Simulation summary

Sc2BiLaO6 (I-42m, No. 121) was studied in DFT (PBEsol), where its theoretical density equals 6.863 g/cm3, its ⟨dNN⟩ equals 2.137 Å, its a equals 5.645 Å, its unit-cell edge length c equals 8.107 Å and its mean distance between the bismuth site and the 4 closest atoms equals 2.434 Å.
SnPbBa2O6 (P4/mmm, No. 123) was studied in r2SCAN meta-GGA, where its volume per atom equals 15.0 Å3/atom.